Simulation summary

Compound, Space group, Case, expt., Method, Remark, Result
SnSi₅, Cmc2₁, "neutral Si vacancy defect (site 3 of 5), 36-atom supercell, Sn-rich conditions", -, PET-OMat-S (machine-learned potential), doubtful: a label or description may not fit the structure that was computed, formation energy 2.8 eV
CmAs, Fm3̄m, -, -, PBEsol, -, DOS near EF (about ±0.2 eV) 0.207 states/eV per atom; mean Fermi speed 4.744 10⁵ m/s; spin polarization P close to the Fermi level 5.99 %; maximum site-projected spin moment 6.654 μ_B
SnAg₂SbTe₄, P2/m, "neutral Sn on the Sb site, supercell size: 32 atoms, reference: pure elements", -, SOGGA, doubtful: it includes the strain energy of another functional's geometry, formation energy -0.4 eV
Ge₅Si₅C₂, P3m1, "neutral Si vacancy defect (next to 3 C and 1 Ge), supercell size: 36 atoms, reference: pure elements", -, MS-B86bl, doubtful: it includes the strain energy of another functional's geometry, formation energy 0.7 eV
LaIr2SnGe, P4/nmm, "In substituting for Ge, 1 in 8", -, HSE06, -, DOS near EF (about ±0.4 eV) 0.453 states/eV per atom
Sn₂AgAuCo, P3m1, "neutral Co vacancy defect, periodic cell with 30 atoms", -, PBEsol+DMFT, -, largest paramagnetic-state d-shell local moment at long times 0.274 μ_B; largest instantaneous d-shell moment m_inst 1.411 μ_B
Ti2Al, P-62m, "neutral Ti-on-Al antisite, 36-atom cell", -, r2SCAN, -, DOS near EF (about ±0.4 eV) 0.729 states/eV per atom
(010)-oriented SnPtSc₂ surface, P2₁/m, 6.6 Å thick film, -, MGGAC, -, work function Φ 3.9 eV
(101̄0)-oriented ZrHf₂C₂N surface, P3̄m1, 5.6 Å thick film, -, HSE06, doubtful: it includes the strain energy of another functional's geometry, γ_surf 4.1 J/m^2
SnCu₂Te₃, Imm2, -, "SnCu2Te3 (phase not stated): formation enthalpy -118.7 kJ/mol (298 K, EMF)", PET-OMat-S (machine-learned potential), -, ΔEf -0.1 eV per atom
CoKRb₂H₆, Fm3̄m, -, -, PET-OMat-S+D3(BJ) (machine-learned potential), -, G_Hill 17.41 GPa; Young's modulus (Voigt–Reuss–Hill average) 43.36 GPa; stiffness matrix element C11 49.97 GPa; stiffness matrix element C12 17.55 GPa; stiffness matrix element C44 18.27 GPa; Poisson's ratio (Voigt–Reuss–Hill average) 0.245
Cd₃MgTe₄, P4̄3m, "Sb substitutional on Te, 1 out of 16", -, r2SCAN, -, energy of substitution 2.0 eV
Cs2CdS2, Ibam, "P substituting for S, 1 in 12", -, HSE06, -, cell length a 7.506 Å; cell length b 14.01 Å; unit-cell edge length c 6.800 Å; average nearest-neighbor distance at the 2-coordinate dopant site 2.605 Å; change in average atomic volume 0.713 %
Mo₂W₉Si₁₆, P1, well-separated dopants, -, PET-OMAD-S (machine-learned potential), -, energy change ΔE on forming the pair from isolated defects -0.293 eV
Cd2Si2Sb3As, C2, -, -, HSE06, -, Debye temperature derived from elastic moduli 254.1 K
AlInAsSb, Pmn2₁, -, -, N12-SX, -, calculated band-gap energy 1.2 eV
(100)-oriented Ga₂STe₂ surface, Imm2, 6.2 Å thick film, -, PBEsol, -, calculated minimum vertical band gap 1.364 eV
Bi₃CuLa₅, P6₃/mcm, "Gd substitutional on La (8-fold site), 1 out of 20", -, PBEsol, -, DOS near EF (about ±0.4 eV) 1.104 states/eV per atom; spin polarization P close to the Fermi level -5.70 %; total magnetic moment per cell 7.365 μ_B; maximum site-projected spin moment 7.303 μ_B
LiSrBi, Pnma, "(100) surface, 16.2 Å film", -, HSE06, -, CBM depth below vacuum 3.1 eV
Si₄Ge₃Sn, Pmm2, "P substitutional on Si (next to 4 Ge), 12.5% phosphorus-substituted, +4.5% equibiaxial strain in (010) ∥ cubic {110}", -, PBEsol, -, cell length a 4.187 Å; cell length b 7.866 Å; unit-cell edge length c 5.907 Å; average nearest-neighbor distance at the 4-coordinate dopant site 2.506 Å; change in average atomic volume -0.041 %
(110)-oriented K₂Se₅ surface, C2/m, 12.3 Å thick film, -, LAK, -, calculated minimum vertical band gap 1.751 eV
Zn₇V, Fm3̄m, "neutral Zn on the vanadium site, periodic cell with 32 atoms", -, r2SCAN, -, DOS near EF (about ±0.4 eV) 0.381 states/eV per atom; spin polarization P close to the Fermi level 4.17 %; maximum site-projected spin moment 1.645 μ_B
Zn₂Ca₂SrSi₂, R3̄m, -, -, r2SCAN+SOC, -, DOS near EF (about ±0.2 eV) 0.340 states/eV per atom
scheelite-type MoBaO₄, I4₁/a, -, "optical gap 4.3 eV (scheelite, powder, solid-state synthesis at 900 C, crystallite size 154 nm, UV-Vis absorption)", HSE06, -, calculated largest eigenvalue gap in the neighborhood of the Fermi level 5.595 eV; calculated highest occupied to lowest unoccupied eigenvalue gap 5.595 eV
BiAuPtBaSb, P2₁/m, -, -, r2SCAN, -, DOS near EF (about ±0.2 eV) 0.341 states/eV per atom
CoCu₂GeS₄, I4̄2m, "Al substitutional on Ge, 1 out of 4", -, r2SCAN+rVV10, not the ground state; doubtful: it includes the strain energy of another functional's geometry, energy of substitution -1.9 eV
Sc2NiAs, -, "(010) film, about 9 Å thick (on the ordered crystal's own axes), with Pd for the outermost Ni", -, HSE06, -, calculated band-gap energy 0.0 eV
Al₂Ni₃, Fdd2, -, -, MACE-MPA-0 (machine-learned potential), -, V/N 12 A^3/atom
Sc₂YCaSe₄, P2/m, "Pb substitutional on Ca, 1 out of 4", -, r2SCAN, -, cell length a 6.952 Å; cell length b 3.988 Å; unit-cell edge length c 6.937 Å; average nearest-neighbor distance at the 6-coordinate dopant site 2.963 Å; change in average atomic volume 1.257 %
Mg15CdRh8, Imm2, -, -, revTPSS, -, DOS near EF (about ±0.4 eV) 0.418 states/eV per atom
BaIr, P63/mmc, "(10-10) surface, 11.3 Å film", -, r2SCAN, "doubtful: the cells may differ in a second way, such as a distortion that only some of them made, so their differences needn't come from the stated change", vertical distance between the film's topmost and bottommost nuclei 11.12 Å
PdMg₁₁Ca, C2/m, -, -, r2SCAN, -, DOS near EF (about ±0.4 eV) 0.441 states/eV per atom